Calculated properties

According to rev-vdW-DF2, NH3 adsorbed on Si-terminated NbSi2(10-12) precovered with 5.9 N per nm² (1.53 nm² cell) (remark: this method missed its lab check on clean surfaces; the surface itself rearranges; the layer rearranges into a lower form than its reference; an adsorbed state may be short-lived) has a chemisorption or physisorption energy (negative if bound) of -1.08 eV and a shift in adsorption energy vs. the clean surface (positive if weaker) of -0.19 eV.